First-principles data

PBEsol with a finer k-mesh on r2SCAN+rVV10 geometries gives a shorted capacitor of polar (Pca21) Hf0.5Zr0.5O2 (001) between Mo(110) electrodes (8 cation planes thick, ordered alloy, bcc Mo strained to fit the film, abrupt single-domain model, polarization counted from cubic fluorite, with 1/2 O removed and 1/2 N added for each outermost cation at its top interface, polarized toward the top interface) (remark: not checked against measurements; includes any change in the interface's reconstruction) an energy change from the stoichiometric interface (relative to O2 and N2 at 0 K, uncorrected) of 1.81 eV per O replaced.